Computed values

Formula, Symmetry, System, Method, Atomic volume [Å^3/atom]
ordered Si₀.₅Ge₀.₄Sn₀.₁, "R3m, rhombohedral", under an applied pressure of 4 GPa, GFN1-xTB (tight binding), 22.6
ordered AuGa₀.₅Al₁.₅, "Pmmm, orthorhombic", under an applied pressure of 6 GPa, PET-OMAD-S (machine-learned potential), 17.6